Calculated properties

The (100) surface of K2Au3 (Immm) (4.8 Å film) was studied in r²SCAN (remark: doubtful: it includes the strain energy of another functional's geometry), where its surface energy γ equals 0.42 J/m2.
pyrite-type palladium diarsenide (001) (thickness t = 11.9 Å) was studied in PBE (remark: doubtful: it includes the strain energy of another functional's geometry), where its surface energy γ equals 0.87 J/m2.
Within AM05, the (111) surface of fluorite-type CoSi2 (Fm-3m) (12.3 Å film) (remark: doubtful: it includes the strain energy of another functional's geometry) is found to have a surface energy γ of 1.71 J/m2.
Within PET-MAD-S 1.6 (machine-learned potential), the (11-20) surface of Ti2C (R-3m) (7.6 Å film) is found to have a surface energy γ of 3.17 J/m2.
A (110) slab of NbP (niobium phosphide) (I4<sub>1</sub>md) (thickness t = 8.3 Å) was studied in PET-OMAD-S+D3(BJ) (machine-learned potential), where its surface energy γ equals 3.25 J/m2.
Within r²SCAN+D4, wurtzite magnesium telluride (11-20) (thickness t = 6.9 Å) (remark: doubtful: it includes the strain energy of another functional's geometry) is found to have a surface energy γ of 0.44 J/m2.
A (11-20) slab of ScAlO<sub>3</sub> (scandium aluminate) (R3c) (thickness t = 10.1 Å) was studied in SCAN (remark: doubtful: it includes the strain energy of another functional's geometry), where its surface energy γ equals 1.75 J/m2.
A (11-20)-oriented surface of InGaAl2N4 (P3m1, trigonal) (film thickness 8.1 Å) was studied in SevenNet-l3i5 (machine-learned potential), where its surface energy γ equals 1.45 J/m2.
The (11-20) surface of L11 NiCu (R-3m) (7.5 Å film) was studied in revPBE (remark: doubtful: it includes the strain energy of another functional's geometry), where its surface energy γ equals 1.76 J/m2.
InGaP<sub>2</sub> (11-20) (P3m1) (thickness t = 8.1 Å) was studied in revPBE (remark: doubtful: it includes the strain energy of another functional's geometry), where its surface energy γ equals 0.43 J/m2.
Within PET-OMat-S (machine-learned potential), NbNiAl<sub>2</sub> (100) (I-4m2) (thickness t = 3.8 Å) is found to have a surface energy γ of 1.64 J/m2.
Within PBEsol, PbMgSSe (11-20) (R3m) (thickness t = 8.0 Å) is found to have a surface energy γ of 0.47 J/m2.
Within PET-MAD-S 1.6 (machine-learned potential), Ti<sub>2</sub>SiGe (010) (C2/m) (thickness t = 3.7 Å) is found to have a surface energy γ of 1.72 J/m2.
AlGaAs<sub>2</sub> (010) (Cm) (thickness t = 6.0 Å) was studied in AM05 (remark: doubtful: it includes the strain energy of another functional's geometry), where its surface energy γ equals 0.67 J/m2.
TiTaAl<sub>4</sub> (010) (Amm2) (thickness t = 7.9 Å) was studied in PBEsol (remark: doubtful: it includes the strain energy of another functional's geometry), where its surface energy γ equals 2.05 J/m2.
NaCr<sub>2</sub>S<sub>4</sub> (110) (P2/m) (thickness t = 11.9 Å) was studied in PBE, where its surface energy γ equals 0.35 J/m2.
HCdOCl (11-20) (P6<sub>3</sub>mc) (thickness t = 9.1 Å) was studied in MACE-MPA-0 (machine-learned potential), where its surface energy γ equals 0.33 J/m2.
TiSiC<sub>2</sub> (11-20) (P6<sub>3</sub>mc) (thickness t = 8.0 Å) was studied in PBEsol (remark: doubtful: it includes the strain energy of another functional's geometry), where its surface energy γ equals 1.97 J/m2.
A (010) slab of BiF<sub>3</sub> (bismuth trifluoride) (Pnma) (thickness t = 10.8 Å) was studied in PBE+D3 (remark: doubtful: it includes the strain energy of another functional's geometry), where its surface energy γ equals 0.52 J/m2.
TaNbC<sub>2</sub> (11-20) (R-3m) (thickness t = 9.5 Å) was studied in PBE, where its surface energy γ equals 3.10 J/m2.
Y<sub>2</sub>HfO<sub>5</sub> (001) (Cmcm) (thickness t = 16.3 Å) was studied in PBEsol (remark: doubtful: it includes the strain energy of another functional's geometry), where its surface energy γ equals 1.37 J/m2.
When TaC (phase not stated) is measured, the mean surface energy is 1.29 J/m² (1373 K). The (001) surface of rock-salt TaC (Fm-3m) (4.5 Å film) was studied in WC (remark: doubtful: it includes the strain energy of another functional's geometry), where its surface energy γ equals 2.01 J/m2.
ScInN<sub>2</sub> (11-20) (R-3m) (thickness t = 6.6 Å) was studied in PBE, where its surface energy γ equals 1.84 J/m2.
Within PBEsol, the (100) surface of η-Ta2N3 (Pnma) (8.2 Å film) is found to have a surface energy γ of 2.13 J/m2.
Within SevenNet-0 (machine-learned potential), the (001) surface of Re2SiGe (P21) (9.7 Å film) is found to have a surface energy γ of 1.52 J/m2.
The (001) surface of rock-salt HfN (Fm-3m) (9.0 Å film) was studied in LDA (remark: doubtful: it includes the strain energy of another functional's geometry), where its surface energy γ equals 1.99 J/m2.
MgAl<sub>2</sub> (0001) (P-3m1) (thickness t = 7.2 Å) was studied in PBE, where its surface energy γ equals 0.92 J/m2.
TaNbAsP (100) (Imm2) (thickness t = 8.4 Å) was studied in PBEsol, where its surface energy γ equals 2.71 J/m2.
Within PBEsol, the (11-20) surface of AgInTe2 (R3m) (4.6 Å film) is found to have a surface energy γ of 0.21 J/m2.
VNbO<sub>4</sub> (100) (Imm2) (thickness t = 8.0 Å) was studied in PBE, where its surface energy γ equals 0.47 J/m2.
Within PBE, the (100) surface of NbVO5 (Pmn21) (7.4 Å film) is found to have a surface energy γ of 0.36 J/m2.
Within PBEsol, the (110) surface of rock-salt YN (Fm-3m) (8.6 Å film) is found to have a surface energy γ of 2.48 J/m2.